Relaxed structures from a DFT study of BH2 adsorbed on Rh(111) precovered with 1.9 acac per nm²

They can include metastable forms and reference structures, such as a clean host or a free molecule. Learned potentials proposed many of the starting structures, and made any amorphous part.

A slab (BC15H23O6Rh100), relaxed in rev-vdW-DF2 with the first 50 atoms held:
145
Lattice="13.4753 0 0 -6.7377 11.67 0 0 0 25" pbc="T T F"
Rh 0 1.556 6
Rh 2.695 1.556 6
Rh 5.39 1.556 6
Rh 8.085 1.556 6
Rh 10.78 1.556 6
Rh -1.347 3.89 6
Rh 1.348 3.89 6
Rh 4.043 3.89 6
Rh 6.738 3.89 6
Rh 9.433 3.89 6
Rh -2.695 6.224 6
Rh 0 6.224 6
Rh 2.695 6.224 6
Rh 5.39 6.224 6
Rh 8.085 6.224 6
Rh -4.043 8.558 6
Rh -1.347 8.558 6
Rh 1.348 8.558 6
Rh 4.043 8.558 6
Rh 6.738 8.558 6
Rh -5.39 10.892 6
Rh -2.695 10.892 6
Rh 0 10.892 6
Rh 2.695 10.892 6
Rh 5.39 10.892 6
Rh 1.348 0.778 8.2
Rh 4.043 0.778 8.2
Rh 6.738 0.778 8.2
Rh 9.433 0.778 8.2
Rh 12.128 0.778 8.2
Rh 0 3.112 8.2
Rh 2.695 3.112 8.2
Rh 5.39 3.112 8.2
Rh 8.085 3.112 8.2
Rh 10.78 3.112 8.2
Rh -1.347 5.446 8.2
Rh 1.348 5.446 8.2
Rh 4.043 5.446 8.2
Rh 6.738 5.446 8.2
Rh 9.433 5.446 8.2
Rh -2.695 7.78 8.2
Rh 0 7.78 8.2
Rh 2.695 7.78 8.2
Rh 5.39 7.78 8.2
Rh 8.085 7.78 8.2
Rh -4.043 10.114 8.2
Rh -1.347 10.114 8.2
Rh 1.348 10.114 8.2
Rh 4.043 10.114 8.2
Rh 6.738 10.114 8.2
Rh 10.777 0.001 10.35
Rh 6.741 2.331 10.348
Rh 9.433 2.332 10.346
Rh 0.004 9.332 10.349
Rh 13.456 0.028 10.428
Rh 1.366 2.32 10.377
Rh 4.049 2.328 10.355
Rh -1.352 2.357 10.36
Rh 2.693 4.642 10.411
Rh 8.058 4.648 10.41
Rh -0.001 4.666 10.363
Rh 5.392 4.68 10.375
Rh 10.774 4.676 10.389
Rh -4.032 6.991 10.381
Rh -1.345 6.994 10.366
Rh 1.331 6.985 10.379
Rh 4.05 6.987 10.364
Rh 6.742 7.011 10.37
Rh -2.7 9.348 10.378
Rh 2.698 9.324 10.352
Rh 5.392 9.339 10.357
Rh 8.063 9.332 10.384
Rh 1.384 11.646 10.383
Rh -4.048 11.667 10.366
Rh -1.355 11.658 10.366
Rh 5.42 1.524 12.54
Rh 1.401 3.869 12.542
Rh 4.048 3.95 12.549
Rh 2.679 6.245 12.511
Rh 8.088 6.247 12.507
Rh 4.018 8.547 12.541
Rh -4.049 8.568 12.514
Rh -1.336 8.582 12.502
Rh 1.335 8.559 12.518
Rh -5.402 10.886 12.513
Rh 0.035 10.888 12.52
Rh 8.056 1.531 12.557
Rh 0.017 1.603 12.595
Rh 10.793 1.571 12.565
Rh -1.351 3.907 12.576
Rh 6.693 3.89 12.595
Rh 9.409 3.918 12.595
Rh -2.702 6.237 12.596
Rh 5.383 6.27 12.578
Rh -2.678 10.876 12.595
Rh 2.711 10.876 12.613
Rh 5.382 10.981 12.562
Rh 2.735 1.532 12.668
Rh -0.001 6.248 12.691
Rh 6.728 8.582 12.707
B 9.402 2.325 13.952
H 9.343 3.78 14.231
O 0.524 3.127 14.3
O 5.224 3.544 14.259
O 4.169 10.566 14.269
C 5.027 2.194 14.499
C -0.556 3.963 14.537
C 4.387 9.211 14.493
C 3.573 1.874 14.632
O -2.357 6.32 14.626
O 5.655 6.521 14.591
O -2.925 11.144 14.626
C -0.132 5.395 14.66
C 5.847 8.922 14.653
C 6.379 7.599 14.818
C 3.084 0.544 14.852
C -1.072 6.463 14.855
H 9.396 1.929 15.094
H 2.966 2.682 15.063
H 0.857 5.533 15.12
H 6.41 9.733 15.132
H 8.237 6.55 15.175
H -1.165 8.59 15.228
H 7.006 1.901 15.316
H 2.399 8.889 15.252
H -5.45 11.118 15.284
H 11.748 2.383 15.432
C 5.967 1.625 15.538
H 3.535 7.525 15.543
C 3.434 8.618 15.508
H 5.882 0.531 15.578
H 1.175 1.205 15.65
C -1.45 3.427 15.632
C 7.651 7.381 15.601
C -0.686 7.687 15.645
H 8.28 8.281 15.632
C 1.833 0.327 15.663
H 11.119 4.036 15.735
H 0.4 7.83 15.685
H 5.697 2.041 16.527
H 3.665 9.033 16.508
H -0.888 3.463 16.585
H 7.377 7.094 16.632
H 2.133 0.111 16.704
H -1.07 7.56 16.673

A slab (BC15H23O6Rh100), relaxed in rev-vdW-DF2 with the first 50 atoms held:
145
Lattice="13.4753 0 0 -6.7377 11.67 0 0 0 25" pbc="T T F"
Rh 0 1.556 6
Rh 2.695 1.556 6
Rh 5.39 1.556 6
Rh 8.085 1.556 6
Rh 10.78 1.556 6
Rh -1.347 3.89 6
Rh 1.348 3.89 6
Rh 4.043 3.89 6
Rh 6.738 3.89 6
Rh 9.433 3.89 6
Rh -2.695 6.224 6
Rh 0 6.224 6
Rh 2.695 6.224 6
Rh 5.39 6.224 6
Rh 8.085 6.224 6
Rh -4.043 8.558 6
Rh -1.347 8.558 6
Rh 1.348 8.558 6
Rh 4.043 8.558 6
Rh 6.738 8.558 6
Rh -5.39 10.892 6
Rh -2.695 10.892 6
Rh 0 10.892 6
Rh 2.695 10.892 6
Rh 5.39 10.892 6
Rh 1.348 0.778 8.2
Rh 4.043 0.778 8.2
Rh 6.738 0.778 8.2
Rh 9.433 0.778 8.2
Rh 12.128 0.778 8.2
Rh 0 3.112 8.2
Rh 2.695 3.112 8.2
Rh 5.39 3.112 8.2
Rh 8.085 3.112 8.2
Rh 10.78 3.112 8.2
Rh -1.347 5.446 8.2
Rh 1.348 5.446 8.2
Rh 4.043 5.446 8.2
Rh 6.738 5.446 8.2
Rh 9.433 5.446 8.2
Rh -2.695 7.78 8.2
Rh 0 7.78 8.2
Rh 2.695 7.78 8.2
Rh 5.39 7.78 8.2
Rh 8.085 7.78 8.2
Rh -4.043 10.114 8.2
Rh -1.347 10.114 8.2
Rh 1.348 10.114 8.2
Rh 4.043 10.114 8.2
Rh 6.738 10.114 8.2
Rh 6.738 2.335 10.346
Rh 9.435 2.326 10.35
Rh 6.742 7.008 10.331
Rh -5.391 9.34 10.347
Rh 0.006 9.328 10.349
Rh 1.364 11.655 10.337
Rh -0.013 0.032 10.422
Rh 2.694 0.001 10.364
Rh -1.355 2.349 10.363
Rh 1.363 2.322 10.379
Rh 4.046 2.325 10.353
Rh 2.691 4.649 10.415
Rh -0.004 4.664 10.365
Rh 5.386 4.668 10.35
Rh 8.057 4.651 10.427
Rh 10.768 4.673 10.393
Rh -1.354 6.987 10.369
Rh 1.33 6.987 10.382
Rh 4.044 6.998 10.387
Rh 9.427 6.978 10.419
Rh -2.699 9.341 10.378
Rh 2.717 9.316 10.378
Rh 5.39 9.345 10.371
Rh -1.362 11.657 10.362
Rh 4.05 11.661 10.375
Rh 5.42 1.516 12.542
Rh 1.401 3.869 12.541
Rh 4.047 3.948 12.545
Rh 2.684 6.248 12.522
Rh 5.394 6.244 12.509
Rh -4.038 8.575 12.51
Rh -1.324 8.58 12.502
Rh 1.353 8.558 12.526
Rh -5.387 10.883 12.505
Rh 0.023 10.885 12.511
Rh 2.673 10.876 12.507
Rh 8.058 1.512 12.558
Rh 10.796 1.539 12.581
Rh 0.013 1.601 12.593
Rh -1.361 3.899 12.579
Rh 6.686 3.857 12.576
Rh 9.409 3.901 12.598
Rh -2.715 6.227 12.598
Rh 8.038 6.27 12.604
Rh 6.76 8.605 12.558
Rh -2.681 10.877 12.601
Rh 5.385 10.918 12.615
Rh 2.734 1.535 12.669
Rh -0.004 6.244 12.69
Rh 4.06 8.577 12.737
B 9.394 2.307 13.955
H 9.338 3.767 14.23
O 6.592 6.483 14.241
O 0.518 3.12 14.291
O 5.242 3.55 14.255
C 5.034 2.198 14.496
C -0.56 3.956 14.535
C 6.424 7.845 14.493
C 3.577 1.894 14.629
O -2.348 6.327 14.622
O 5.239 10.58 14.64
O -2.97 11.157 14.62
C -0.13 5.386 14.656
C 4.973 8.178 14.667
C 3.056 0.574 14.838
C -1.061 6.464 14.842
C 4.483 9.518 14.851
H 9.381 1.928 15.104
H 2.98 2.712 15.055
H 0.86 5.518 15.117
H 4.38 7.374 15.125
H -5.608 11.316 15.137
H 8.439 8.177 15.226
H -1.151 8.592 15.214
H 7.006 1.884 15.32
H 2.672 10.62 15.257
H 11.752 2.374 15.435
C 5.964 1.623 15.542
C 7.396 8.358 15.531
C 1.787 0.385 15.624
H 5.861 0.531 15.589
C -1.452 3.42 15.632
C -0.661 7.691 15.622
H 0.426 7.838 15.632
H 1.232 1.325 15.739
H 11.115 4.026 15.733
H 2.589 8.884 15.708
H 7.245 9.428 15.705
C 3.239 9.767 15.667
H 5.696 2.05 16.527
H 7.217 7.813 16.477
H -0.891 3.46 16.585
H -4.682 11.655 16.618
H -1.019 7.566 16.66
H 3.549 10.036 16.693

A slab (BC15H23O6Rh100), relaxed in rev-vdW-DF2 with the first 50 atoms held:
145
Lattice="13.4753 0 0 -6.7377 11.67 0 0 0 25" pbc="T T F"
Rh 0 1.556 6
Rh 2.695 1.556 6
Rh 5.39 1.556 6
Rh 8.085 1.556 6
Rh 10.78 1.556 6
Rh -1.347 3.89 6
Rh 1.348 3.89 6
Rh 4.043 3.89 6
Rh 6.738 3.89 6
Rh 9.433 3.89 6
Rh -2.695 6.224 6
Rh 0 6.224 6
Rh 2.695 6.224 6
Rh 5.39 6.224 6
Rh 8.085 6.224 6
Rh -4.043 8.558 6
Rh -1.347 8.558 6
Rh 1.348 8.558 6
Rh 4.043 8.558 6
Rh 6.738 8.558 6
Rh -5.39 10.892 6
Rh -2.695 10.892 6
Rh 0 10.892 6
Rh 2.695 10.892 6
Rh 5.39 10.892 6
Rh 1.348 0.778 8.2
Rh 4.043 0.778 8.2
Rh 6.738 0.778 8.2
Rh 9.433 0.778 8.2
Rh 12.128 0.778 8.2
Rh 0 3.112 8.2
Rh 2.695 3.112 8.2
Rh 5.39 3.112 8.2
Rh 8.085 3.112 8.2
Rh 10.78 3.112 8.2
Rh -1.347 5.446 8.2
Rh 1.348 5.446 8.2
Rh 4.043 5.446 8.2
Rh 6.738 5.446 8.2
Rh 9.433 5.446 8.2
Rh -2.695 7.78 8.2
Rh 0 7.78 8.2
Rh 2.695 7.78 8.2
Rh 5.39 7.78 8.2
Rh 8.085 7.78 8.2
Rh -4.043 10.114 8.2
Rh -1.347 10.114 8.2
Rh 1.348 10.114 8.2
Rh 4.043 10.114 8.2
Rh 6.738 10.114 8.2
Rh 6.739 2.337 10.349
Rh 5.392 4.679 10.349
Rh 8.077 4.67 10.332
Rh -4.035 7.007 10.346
Rh 0.001 0.028 10.385
Rh 5.398 0 10.36
Rh 10.772 0.009 10.364
Rh -1.347 2.339 10.402
Rh 1.355 2.337 10.381
Rh 9.403 2.327 10.383
Rh 4.064 2.358 10.427
Rh -2.687 4.656 10.357
Rh -0.001 4.658 10.371
Rh 2.686 4.657 10.374
Rh -1.336 7.012 10.381
Rh 1.373 6.985 10.384
Rh 4.048 7.007 10.354
Rh 6.737 7.03 10.359
Rh -2.687 9.345 10.366
Rh 0 9.321 10.371
Rh 2.72 9.328 10.384
Rh 5.389 9.345 10.37
Rh 8.075 9.342 10.372
Rh -4.015 11.666 10.383
Rh 1.35 11.665 10.358
Rh 2.72 1.535 12.512
Rh 6.747 3.93 12.496
Rh -2.718 6.224 12.514
Rh -0.003 6.242 12.52
Rh 5.429 6.234 12.525
Rh 8.102 6.217 12.507
Rh -4.05 8.55 12.499
Rh 1.362 8.555 12.518
Rh -5.387 10.9 12.51
Rh 2.7 10.86 12.516
Rh 5.383 10.9 12.512
Rh -0.019 1.548 12.598
Rh 10.762 1.532 12.599
Rh 5.394 1.627 12.559
Rh -1.387 3.911 12.558
Rh 4.041 3.932 12.59
Rh 9.406 3.934 12.573
Rh 2.657 6.205 12.557
Rh -1.34 8.547 12.589
Rh 6.761 8.558 12.584
Rh 0.024 10.871 12.555
Rh 8.036 1.539 12.689
Rh 1.324 3.872 12.691
Rh 4.056 8.555 12.712
Rh -2.687 10.88 12.709
B 9.464 2.386 14.004
H 10.699 1.603 14.237
O 6.535 1.218 14.299
O 3.65 5.395 14.28
C 4.729 6.243 14.494
C -0.376 11.52 14.504
O 0.153 1.948 14.621
O -1.469 4.365 14.615
O 6.452 8.665 14.621
O -1.599 8.805 14.613
C 4.266 7.657 14.668
C -1.828 11.201 14.665
C 1.111 2.826 14.775
C 0.915 4.268 14.788
C -2.343 9.874 14.827
H 2.668 1.357 14.933
C 5.166 8.756 14.867
C -0.382 4.871 15.04
H 3.279 7.753 15.143
H 4.34 0.331 15.152
H 9.216 2.64 15.16
H 6.022 4.664 15.209
H 1.76 4.827 15.197
H -4.188 8.797 15.169
H 5.174 10.881 15.254
H 1.62 11.241 15.272
C 2.369 2.299 15.428
H 3.199 3.016 15.41
C 5.73 5.689 15.486
H 6.626 6.321 15.527
C 0.589 10.952 15.524
C -3.619 9.639 15.599
H 0.509 9.857 15.557
H -4.266 10.526 15.621
H -1.249 6.732 15.685
C 4.741 9.957 15.672
H 3.649 10.054 15.725
C -0.476 6.019 16.005
H 0.486 6.538 16.111
H 2.121 2.045 16.476
H 5.266 5.66 16.491
H 0.346 11.362 16.523
H -3.351 9.362 16.634
H 5.142 9.841 16.695
H -0.765 5.615 16.992

A slab (C15H21O6Rh100), relaxed in rev-vdW-DF2 with the first 50 atoms held:
142
Lattice="13.4753 0 0 -6.7377 11.67 0 0 0 25" pbc="T T F"
Rh 0 1.556 6
Rh 2.695 1.556 6
Rh 5.39 1.556 6
Rh 8.085 1.556 6
Rh 10.78 1.556 6
Rh -1.347 3.89 6
Rh 1.348 3.89 6
Rh 4.043 3.89 6
Rh 6.738 3.89 6
Rh 9.433 3.89 6
Rh -2.695 6.224 6
Rh 0 6.224 6
Rh 2.695 6.224 6
Rh 5.39 6.224 6
Rh 8.085 6.224 6
Rh -4.043 8.558 6
Rh -1.347 8.558 6
Rh 1.348 8.558 6
Rh 4.043 8.558 6
Rh 6.738 8.558 6
Rh -5.39 10.892 6
Rh -2.695 10.892 6
Rh 0 10.892 6
Rh 2.695 10.892 6
Rh 5.39 10.892 6
Rh 1.348 0.778 8.2
Rh 4.043 0.778 8.2
Rh 6.738 0.778 8.2
Rh 9.433 0.778 8.2
Rh 12.128 0.778 8.2
Rh 0 3.112 8.2
Rh 2.695 3.112 8.2
Rh 5.39 3.112 8.2
Rh 8.085 3.112 8.2
Rh 10.78 3.112 8.2
Rh -1.347 5.446 8.2
Rh 1.348 5.446 8.2
Rh 4.043 5.446 8.2
Rh 6.738 5.446 8.2
Rh 9.433 5.446 8.2
Rh -2.695 7.78 8.2
Rh 0 7.78 8.2
Rh 2.695 7.78 8.2
Rh 5.39 7.78 8.2
Rh 8.085 7.78 8.2
Rh -4.043 10.114 8.2
Rh -1.347 10.114 8.2
Rh 1.348 10.114 8.2
Rh 4.043 10.114 8.2
Rh 6.738 10.114 8.2
Rh 10.785 -0.001 10.349
Rh 6.736 2.324 10.347
Rh 9.433 2.342 10.347
Rh -0.013 0.026 10.429
Rh -1.345 2.343 10.351
Rh 1.369 2.318 10.38
Rh 4.05 2.327 10.357
Rh 2.692 4.641 10.419
Rh -2.702 4.689 10.365
Rh 0.005 4.665 10.36
Rh 5.387 4.68 10.374
Rh 8.052 4.659 10.392
Rh -4.034 6.998 10.377
Rh -1.342 6.995 10.368
Rh 1.33 6.983 10.385
Rh 4.047 6.986 10.367
Rh 6.736 7.014 10.368
Rh -2.701 9.347 10.381
Rh 0.003 9.329 10.35
Rh 2.697 9.323 10.353
Rh 5.391 9.339 10.358
Rh 8.063 9.332 10.386
Rh 1.376 11.648 10.391
Rh -4.047 11.666 10.37
Rh -1.356 11.654 10.366
Rh 5.432 1.525 12.53
Rh 8.107 1.561 12.511
Rh 10.759 1.593 12.505
Rh -1.382 3.891 12.537
Rh 9.409 3.881 12.517
Rh 2.676 6.244 12.518
Rh 8.095 6.23 12.503
Rh -4.049 8.563 12.516
Rh -1.333 8.575 12.507
Rh 1.335 8.557 12.523
Rh 4.016 8.551 12.544
Rh -5.401 10.887 12.516
Rh 0.037 10.885 12.517
Rh 0.016 1.602 12.604
Rh 1.401 3.865 12.552
Rh 4.058 3.95 12.552
Rh 6.73 3.88 12.605
Rh -2.711 6.223 12.585
Rh 5.388 6.267 12.578
Rh -2.67 10.874 12.597
Rh 2.713 10.896 12.615
Rh 5.386 10.983 12.557
Rh 2.747 1.533 12.682
Rh -0.011 6.226 12.712
Rh 6.729 8.578 12.706
O 5.269 3.542 14.25
O 0.441 3.042 14.28
O 4.172 10.584 14.266
C 5.07 2.191 14.487
C -0.643 3.887 14.495
C 4.385 9.227 14.491
C 3.616 1.877 14.641
O -2.389 6.295 14.615
O 5.641 6.532 14.591
O -2.898 11.146 14.626
C -0.191 5.306 14.663
C 5.844 8.932 14.651
C 6.372 7.607 14.814
C 3.118 0.55 14.856
C -1.1 6.4 14.854
H 3.017 2.689 15.077
H 0.796 5.412 15.135
H 6.413 9.742 15.126
H 7.076 1.864 15.222
H 11.556 2.304 15.23
H 8.223 6.547 15.175
H -1.133 8.523 15.25
H 2.395 8.909 15.252
H -5.43 11.144 15.276
H 5.936 0.519 15.547
C 6.04 1.611 15.493
C -1.633 3.333 15.497
H 10.942 3.961 15.54
H 3.53 7.545 15.546
C 3.43 8.639 15.508
C 7.643 7.385 15.597
H 8.279 8.281 15.623
C 1.868 0.337 15.67
H 1.223 1.223 15.677
C -0.688 7.603 15.665
H 0.403 7.712 15.718
H 5.826 2.043 16.489
H -1.162 3.315 16.499
H 3.662 9.056 16.507
H 7.368 7.105 16.63
H 2.171 0.093 16.704
H -1.087 7.477 16.687
